DFT results

B3LYP-D4/C-PCM gives the cleavage of the Sn–O bond by aqueous F⁻ in the Sn(OH)₃-OSn(OH)₃ cluster model of SnO₂ (with 2 extra explicit water molecules and 1 M etchant, route where the new group first attaches to the metal) (remark: this method missed its lab check; the metal has fewer neighbors than in many solids, so may react far more easily than its film; the metal may hold too few waters; ωB97M-V's barriers on metals are below measured ones; forms with a further bridge, which can be much lower, were left out) a free energy difference at 25 °C between the two points that fix the ωB97M-V barrier (upper minus lower) of 44.5 kJ mol⁻¹. B3LYP-D4/C-PCM predicts that aqueous-phase Ti–O bond scission by HF + H₃O⁺ in the TiO₂ model cluster Ti(OH)₃-OTi(OH)₃ (extra explicit H2O: 3, etchant: 1 mol/L, preassociated, pathway: metal binds incoming ligand first) (remark: this method missed its lab check; the metal has fewer neighbors than in many solids, so may react far more easily than its film; the metal may hold too few waters; ωB97M-V's barriers on metals are below measured ones; forms with a further bridge, which can be much lower, were left out) has a free energy difference at 25 °C between the two points that fix the ωB97M-V barrier (upper minus lower) of 41.1 kJ mol⁻¹. B3LYP-D4/C-PCM gives the aqueous cleavage of the Ga-O bond of Ga(OH)2(H2O)-OSn(OH)3 (a cluster model of an oxide of In, Ga, Zn or Sn, such as IGZO or ITO) by HF with H3O⁺ (extra explicit H2O: 3, etchant: 1 mol/L, preassociated, pathway: metal binds incoming ligand first) (remark: this method missed its lab check; the metal has fewer neighbors than in many solids, so may react far more easily than its film; the metal may hold too few waters; ωB97M-V's barriers on metals are below measured ones; forms with a further bridge, which can be much lower, were left out) a free energy difference at 25 °C between the two points that fix the ωB97M-V barrier (upper minus lower) of 26.6 kJ mol⁻¹. B3LYP-D4/C-PCM predicts that neutral hydrolysis of the Nb–N bond of NbO(OH)₂-NHNbO(OH)₂ (a model cluster for the oxidized niobium nitride surface) in water (hydrolyzed in pure water, 3 more waters included explicitly) (remark: this method missed its lab check; the metal has fewer neighbors than in many solids, so may react far more easily than its film; the metal may hold too few waters; ωB97M-V's barriers on metals are below measured ones; forms with a further bridge, which can be much lower, were left out) has a free energy difference at 25 °C between the two points that fix the ωB97M-V barrier (upper minus lower) of 25.4 kJ mol⁻¹. B3LYP-D4/C-PCM predicts that water-induced Sn–O bond scission in aqueous Sn(OH)₃-OSn(OH)₃ (a molecular model of SnO₂) (hydrolyzed in pure water, 2 more waters included explicitly) (remark: this method missed its lab check; rough, as its top isn't a saddle; the metal has fewer neighbors than in many solids, so may react far more easily than its film; the metal may hold too few waters; ωB97M-V's barriers on metals are below measured ones; forms with a further bridge, which can be much lower, were left out) has a free energy difference at 25 °C between the two points that fix the ωB97M-V barrier (upper minus lower) of 35.6 kJ mol⁻¹. B3LYP-D4/C-PCM predicts that the aqueous cleavage of the Al-O bond of Al(OH)2(H2O)-OSi(OH)3 (a cluster model of a silicate of Al) by HF with H3O⁺ (3 further explicit waters, etchant at 1 mol/L, its parts already together, a path on which the metal first binds the new group) (remark: this method missed its lab check; the metal has fewer neighbors than in many solids, so may react far more easily than its film; the metal may hold too few waters; ωB97M-V's barriers on metals are below measured ones; forms with a further bridge, which can be much lower, were left out) has a free energy difference at 25 °C between the two points that fix the ωB97M-V barrier (upper minus lower) of 63.7 kJ mol⁻¹. B3LYP-D4/C-PCM gives the aqueous cleavage of the Si-O bond of Si(CH3)3-OSiH3 (a cluster model of a low-k organosilicate) by HF with H3PO4 (3 further explicit waters, etchant at 1 mol/L, its parts already together, direct path with no adduct) (remark: this method missed its lab check) a free energy difference at 25 °C between the two points that fix the ωB97M-V barrier (upper minus lower) of 104.8 kJ mol⁻¹. B3LYP-D4/C-PCM gives the aqueous cleavage of the Si-O bond of Si(OH)3-OGe(OH)3 (a cluster model of SiGe's oxide) by HF with H3O⁺ (3 further explicit waters, etchant at 1 mol/L, its parts already together, associative path) (remark: this method missed its lab check) a free energy difference at 25 °C between the two points that fix the ωB97M-V barrier (upper minus lower) of 47.7 kJ mol⁻¹. B3LYP-D4/C-PCM predicts that the reaction of HF₂⁻(aq) with the low-k SiOCH model cluster Si(OH)₂F-CH₃ that cleaves the Si–C bond (3 additional explicit water molecules, 1 M etchant, direct pathway without adduct formation) (remark: this method missed its lab check) has a free energy difference at 25 °C between the two points that fix the ωB97M-V barrier (upper minus lower) of 165.8 kJ mol⁻¹. B3LYP-D4/C-PCM predicts that the aqueous cleavage of the B-O bond of B(OH)2-OSi(OH)3 (a cluster model of borosilicate glass) by two HF (3 extra explicit H2O, [preassociated etchant] = 1 M, associative mechanism) (remark: this method missed its lab check) has a free energy difference at 25 °C between the two points that fix the ωB97M-V barrier (upper minus lower) of 40.1 kJ mol⁻¹. B3LYP-D4/C-PCM predicts that aqueous-phase scission of the silicon–oxygen bond in Si(OSiH₃)F₂-OSiH₃ (a molecular model for SiO₂) by HF (with 6 extra explicit water molecules and 1 M etchant, via an associative route) (remark: this method missed its lab check) has a free energy difference at 25 °C between the two points that fix the ωB97M-V barrier (upper minus lower) of 62.7 kJ mol⁻¹. B3LYP-D4/C-PCM predicts that the aqueous oxidation of the Si-Si bond of SiH(SiH3)2-SiH3 (a cluster model of silicon) by Cl2 (3 further explicit waters, etchant at 1 mol/L, one-step oxidation) (remark: this method missed its lab check) has a free energy difference at 25 °C between the two points that fix the ωB97M-V barrier (upper minus lower) of 82.8 kJ mol⁻¹. B3LYP-D4/C-PCM gives aqueous-phase scission of the gallium–phosphorus bond in Ga(OH)₂(H₂O)-PH₂ (a molecular model for GaP) by HCl (extra explicit H2O: 3, etchant: 1 mol/L, preassociated, pathway: metal binds incoming ligand first) (remark: this method missed its lab check; the metal has fewer neighbors than in many solids, so may react far more easily than its film; the metal may hold too few waters; ωB97M-V's barriers on metals are below measured ones) a free energy difference at 25 °C between the two points that fix the ωB97M-V barrier (upper minus lower) of 63.1 kJ mol⁻¹. B3LYP-D4/C-PCM predicts that rupture of the Si–O linkage of Si(OSiH₃)(OH)₂-OSiH₃ (a molecular model of SiO₂) on attack by HF together with HCl in water (3 extra explicit H2O, [preassociated etchant] = 1 M, associative mechanism) (remark: this method missed its lab check) has a free energy difference at 25 °C between the two points that fix the ωB97M-V barrier (upper minus lower) of 67.0 kJ mol⁻¹. B3LYP-D4/C-PCM gives the Si–O bond-breaking reaction with two HF in aqueous etching of SiO₂, modeled by the Si(OH)₂F-OSi(OH)₃ cluster (3 extra explicit H2O, [preassociated etchant] = 1 M, associative mechanism) (remark: this method missed its lab check) a free energy difference at 25 °C between the two points that fix the ωB97M-V barrier (upper minus lower) of 33.3 kJ mol⁻¹. B3LYP-D4/C-PCM gives the scission of the Si-N bond of Si(NHSiH₃)F₂-NHSiH₃ (a Si3N4 model cluster) by OH⁻ in aqueous solution (with 3 extra explicit water molecules and 1 M etchant, via an associative route) (remark: this method missed its lab check; ωB97M-V's Si-N barriers are far below those from measured etch rates) a free energy difference at 25 °C between the two points that fix the ωB97M-V barrier (upper minus lower) of 49.8 kJ mol⁻¹.